First-principles data

We ran DFT-LDA on Mg substituting for Zn in YSc2Zn (P4/mmm) (1 in 8) and found that its density of electronic states g(E) within roughly 0.4 eV on either side of the Fermi level is 1.347 states/eV per atom.
When NbO-type WN is calculated with r2SCAN meta-GGA, the density of electronic states g(E) within roughly 0.4 eV on either side of the Fermi level is 0.254 states/eV per atom.
When a neutral Cu-site vacancy (V_Cu) in Cu2SiTe4 (I-42m, No. 121) (calculated in a cell of 35 atoms) is calculated with vdW-DF3-opt1, the density of electronic states g(E) within roughly 0.4 eV on either side of the Fermi level is 0.658 states/eV per atom.
When Co substituting for Ni in Ru5Ni (R32) (1 in 4) is calculated with r2SCAN meta-GGA, the density of electronic states g(E) within roughly 0.4 eV on either side of the Fermi level is 0.953 states/eV per atom.
We ran SCAN+rVV10 on Cr5Ir (P4/mmm, No. 123) (remark: doubtful) and found that its density of electronic states g(E) within roughly 0.4 eV on either side of the Fermi level is 0.588 states/eV per atom, its spin polarisation near the Fermi level is 48.16 % and its maximum atom-resolved spin moment is 2.066 μ_B.
When a neutral Al-on-Cu antisite defect (Al_Cu) in Ru2CuAl3 (P4/mmm, No. 123) (calculated in a cell of 24 atoms) is calculated with DFT-LDA, the density of electronic states g(E) within roughly 0.4 eV on either side of the Fermi level is 0.368 states/eV per atom.
We ran HSE06 hybrid DFT on a neutral Pt-on-Rh antisite defect (Pt_Rh) in RhPt5In2 (Pbam, No. 55) (calculated in a cell of 32 atoms) and found that its density of electronic states g(E) within roughly 0.4 eV on either side of the Fermi level is 0.578 states/eV per atom.
We ran HSE12 on MgScAu2Si2 (Amm2) and found that its density of electronic states g(E) within roughly 0.4 eV on either side of the Fermi level is 0.236 states/eV per atom.